Simulation summary

r2SCAN run on rhombohedral AlGa4P5 (space group R3m, no. 160) finished: atomic volume = 20.3 Å3/atom
PBE run on PtZrSn2S8, 2D slab finished: EA = 5.31 eV
r2SCAN run on tetragonal ZnSnMg2O4 (space group P4/mmm, no. 123) finished: N(E) within ~0.4 eV of EF = 0.105 states/eV per atom
PBE run on layered lithium cobalt oxide, Sn substitutional on Co (SnCo), 1-in-13 doping, with +2% equibiaxial strain parallel to (0001) finished: cell length a = 2.905 Å, c-axis lattice parameter = 14.08 Å, ⟨d⟩ from the doped site to its 6 NNs = 2.076 Å, volumetric strain based on volume per atom = 1.600 %
optB88-vdW run on hcp ruthenium, (10-10) surface, thickness t = 9.3 Å finished: N(E) within ~0.2 eV of EF = 1.383 states/eV per atom
AM05 run on corundum-type In2O3 (space group R-3c), (0001) surface, 9.8 Å film finished: surface energy σ = 1.14 J/m2
PBEsol run on C14 YOs2 (space group P63/mmc), La substituting for Y, 1 in 12 finished: energy of substitution = 0.96 eV
rVV10 run on monoclinic SnHfS2Se2 (space group P2/m, no. 10), 2D slab, layer count 1 finished: WF = 5.93 eV
vdW-DF-C09 run on tetragonal NiPdMn2 (space group P4/mmm, no. 123), (110) surface, thickness t = 6.1 Å finished: net magnetization = 2.21 μB per atom
PBE run on CdCl2 (cadmium chloride), 2D slab finished: cell length a = 3.911 Å, vertical distance between the top and bottom atoms = 2.877 Å
PBEsol run on hexagonal CoSe (cobalt(II) selenide) (space group P63/mmc, no. 194), (11-20) surface, thickness t = 3.5 Å finished: WF = 4.50 eV
PET-OMat-S (machine-learned potential) run on monoclinic Ge4Si3C (space group Cm, no. 8) finished: heat of formation = 0.26 eV atom⁻¹
RPBE run on monoclinic GaScO3 (space group Cm, no. 8) (remark: doubtful: it includes the strain energy of another functional's geometry) finished: heat of formation = -2.39 eV atom⁻¹
PBE run on Cd5S4Se (space group R3m), (11-20) surface, 6.3 Å film finished: surface energy σ = 0.35 J/m2
PBEsol run on monoclinic Al2Cu2Pt (space group C2/m, no. 12), (001) surface, thickness t = 13.4 Å finished: N(E) within ~0.2 eV of EF = 0.294 states/eV per atom
vdW-DF-cx run on AuSn2In2 (space group C222), As substituting for In (site 2 of 2), 8.33% As finished: N(E) within ~0.4 eV of EF = 0.425 states/eV per atom